Simulation summary

Crystal	Space group	System	Method	Work function φ [eV]
Ti2MoAu	Fm-3m, no. 225	(110) slab, 8.9 Å thick	HISS	4.66
Cr3Rh4	I4/mmm, no. 139	(100) slab, 3.9 Å thick	r²SCAN+rVV10	4.42